Computed values

crystal & symmetry & functional & energy of formation [eV/atom] \\
\hline
cubic Pt$_{3}$Al$_{7}$ & Im$\bar{3}$m, No. 229 & DFT-r2SCAN & -0.82 \\
rhombohedral Zr$_{3}$Tl$_{2}$B$_{4}$ & R$\bar{3}$m, No. 166 & DFT-r2SCAN & -0.59 \\
monoclinic Bi$_{2}$CuHf$_{4}$S$_{11}$Cl & P2$_{1}$/m, No. 11 & r2SCAN+rVV10 & -1.30 \\
orthorhombic Sc$_{9}$Ge$_{11}$ & Pmmn, No. 59 & DFT-r2SCAN & -0.78 \\
orthorhombic Cd$_{2}$Al$_{4}$S$_{7}$ & Fmm2, No. 42 & r2SCAN+rVV10 & -1.07 \\
hexagonal Pb$_{2}$Sc$_{14}$N$_{10}$S$_{3}$ & P$\bar{6}$m2, No. 187 & DFT-r2SCAN & -1.94 \\
tetragonal ZnAl$_{2}$SiP$_{4}$ & I$\bar{4}$2m, No. 121 & DFT-r2SCAN & -0.57 \\
trigonal Ba$_{4}$Sr$_{4}$Ca$_{4}$H$_{5}$F$_{19}$ & P3m1, No. 156 & DFT-HSE06 & -3.31 \\
hexagonal LiSrAs & P6$_{3}$/mmc, No. 194 & r2SCAN+rVV10 & -1.22 \\
triclinic NiMnAl$_{2}$O$_{6}$ & P$\bar{1}$, No. 2 & r2SCAN+U & -2.49 \\
PdGaGeIrTe2 & Pca21 & rev-vdW-DF2 & -0.40 \\
tetragonal Zr$_{2}$N$_{2}$Te & I4/mmm, No. 139 & DFT-HSE06 & -1.51 \\
Gd$_{2}$Zr$_{2}$O$_{7}$ pyrochlore & - & DFT-HSE06 & -3.60 \\
Ni4GaP & Pmc21 & DFT-r2SCAN & -0.41 \\
tetragonal Ni$_{4}$Al$_{5}$S & I4/mmm, No. 139 & DFT-r2SCAN & -0.64 \\
trigonal ZrSeS & P$\bar{3}$1m, No. 162 & r2SCAN+rVV10 & -1.65 \\